{"formula": "SnMgAt4", "sg": "C2/m, monoclinic", "xc": "HISS+SOC", "calculated VBM–CBM gap [eV]": 1.6}